Formula; Space group; System; Theory; Remark; net magnetization [Bohr magnetons per atom]; expt.
VHf2S6; P-31m; -; r²SCAN+rVV10; -; 0.11; -
Fe2Co2Pd; I4/mmm; -; r2SCAN meta-GGA; -; 1.95; -
V4SiSe8; F-43m; -; r2SCAN meta-GGA; -; 0.31; -
VMoS3Se; Cm; -; SOGGA11; -; 0.08; -
VW; -; (100) film, about 8 Å thick; r2SCAN meta-GGA; doubtful; 0.45; -
Cd4FeOSe4; I-4; (100)-oriented surface, 4.5 Å slab; GGA-PBEsol; -; 0.41; -
FeF2; C2/m; -; HSE06 hybrid DFT; not the ground state; 1.33; "FeF2 (amorphous): saturation moment per atom 1.3 μB (film, approximate; saturated at high field, below 21 K, magnetization)"
LaV6Sn6; P6/mmm; (10-11)-oriented surface, 4.2 Å slab; GGA-PBEsol; -; 0.16; -
NpAu2Si2; I4/mmm; -; DFT-LDA; -; 0.79; -
Pt2Ni; I4/mmm; (100)-oriented surface, 4.1 Å slab; GGA-PBEsol; -; 0.60; -
Mn7P4; P-6m2; -; OFR2; -; 1.46; -
MoZnInF6; P312; (11-20) surface, 11.0 Å film; r²SCAN+rVV10; -; 0.33; -